First-principles data

We ran SevenNet-0 (machine-learned potential) on titanium platinum sulfide (TiPtS$_{4}$) [P$\bar{3}$m1] (remark: doubtful: it includes the strain energy of another functional's geometry) and found that its ΔE$_{f}$ is -0.81 eV atom⁻¹.
We ran PET-OMAD-S (machine-learned potential) on ZrSiC$_{2}$ [P3m1] (P3m1 site ordering, fraction of unlike pairs = 38%) and found that its VRH shear modulus G is 52.56 GPa, its isotropic Young's modulus in the Voigt–Reuss–Hill (VRH) scheme is 142.2 GPa, its Γ-point frequency of the computational cell's topmost phonon branch is 811.8 1/cm and its relative energy vs. P63mc ordering is -17.47 meV atom⁻¹.